Simulation summary

formula  space group  theory  result
SrCa2Ni  Cmcm  r2SCAN+rVV10  resistivity times mean free path along worst axis 44.6 ×10⁻¹⁶ Ω m²
La2EuSi2  P4/mbm  r2SCAN  resistivity times mean free path along worst axis 38.0 ×10⁻¹⁶ Ω m²
BaPdAuGaSn  P4/nmm  r2SCAN  resistivity times mean free path along worst axis 51.3 ×10⁻¹⁶ Ω m²
CrPd14Ga  P4/mmm  r2SCAN  resistivity times mean free path along worst axis 10.4 ×10⁻¹⁶ Ω m²; spin polarisation of current 3 %
ScNbSi2  P2/c  r2SCAN  resistivity times mean free path along worst axis 32.6 ×10⁻¹⁶ Ω m²
Ca5InAl5  P-6m2  r2SCAN  resistivity times mean free path along worst axis 27.7 ×10⁻¹⁶ Ω m²
YMg9Pd2  I41/amd  r2SCAN  resistivity times mean free path along worst axis 17.5 ×10⁻¹⁶ Ω m²
Co4Al11  P-1  r2SCAN  resistivity times mean free path along worst axis 34.3 ×10⁻¹⁶ Ω m²